First-principles data

Task: estimate the r²SCAN+rVV10 result for Cs8Cu16V7MoSe32 [P1].
Answer: calculated band gap 0.23 eV